* Cu3InO3 (space group R-3c): r2SCAN atomic volume 13.0 Å3/atom
* Pt2VO7 (space group Cc), no spin: r2SCAN+rVV10 atomic volume 10.4 Å3/atom